Simulation summary

compound; symmetry; theory; result
WRuO4; P-421m; PET-OMat-S (machine-learned potential); "shear modulus (VRH average) 101.8 GPa; aggregate Young's modulus Y (VRH) 266.8 GPa; C11 325.0 GPa; C12 225.3 GPa; C13 167.6 GPa; C33 342.2 GPa"
Sn2Ge2S3Te; Pm, #6; DFT-LDA; "shear modulus (VRH average) 25.08 GPa; aggregate Young's modulus Y (VRH) 62.28 GPa; largest normal-mode wavenumber at the simulation cell's Brillouin-zone center 299.1 cm^-1; VRH Poisson's ratio 0.242"